{"formula": "tetragonal O3SnSr", "case": "under an applied pressure of 2.5 GPa", "xc": "WC", "remark": "doubtful: it includes the strain energy of another functional's geometry", "enthalpy with the Pm-3m phase taken as zero [meV/atom]": -49.96}
{"formula": "SrSnTi2O6 (strontium tin titanium oxide)", "sg": "P4/mmm", "case": "under an applied pressure of 4 GPa", "xc": "PBEsol", "remark": "doubtful", "average electron effective mass [m_0]": 0.59}